First-principles data

Sr₂TiRuO₆ in Fm-3m, cubic
functional: HSEsol
remark: doubtful: the run may have ended in a false, metastable or unconverged electronic or spin state
DOS within ~0.4 eV of E_F: 0.162 states/eV per atom
spin polarization near E_F: -100 %
maximum zone-centre phonon frequency ω_max of the modelled cell: 1103 1/cm

hexagonal zirconium monoxide
functional: optB88-vdW
DOS within ~0.4 eV of E_F: 0.097 states/eV per atom